Simulation summary

Q: What does DFT (LDA) give for P substituting for S (next to 2 Mo and 1 V) in V2TiMoS8 (space group Pmm2) (12.5% P)?
A: The N(E) within ~0.4 eV of EF is 0.558 states/eV per atom, the spin polarization P close to the Fermi level is -0.74 %, the net magnetic moment of the simulation cell (spin only) is 0.221 μ_B and the maximum spin magnetic moment on a single atom is 0.131 μ_B.

Task: estimate the DFT-r2SCAN result for N substituting for C (site 2 of 7) in rhombohedral TaSi6C7 (space group R3m, rhombohedral) (x_N = 14.3%).
Answer: N(E) within ~0.4 eV of EF 0.153 states/eV per atom